Crystal  Space group  Functional  Result
ZrAsP(102) surface  Pnma  r2SCAN  specific surface energy 1.2 J m-2
Nb15O37  Fmmm  r2SCAN  net magnetic moment μ 0.0 μB/atom